| compound | space group | method | result |
|---|---|---|---|
| MnNbCl$_{6}$ | C2/c, no. 15 | r2SCAN+U+rVV10 shifted to the HSE06 gap | refractive index at long wavelengths 2.01; electronic permittivity 4.03; refractive index at 589 nm 1.77; birefringence at long wavelengths 0.133; birefringence at 589 nm 0.348; onset of direct absorption at 1 per μm 1.64 eV |
| Mg$_{2}$Au$_{3}$ | Fdd2, no. 43 | r2SCAN | field gradient Vzz (Mg) -0.56 ×10²¹ V/m²; field gradient's asymmetry (Mg) 0.56; quadrupole coupling size (Mg) 2.70 MHz; highest NQR line (Mg) 0.768 MHz |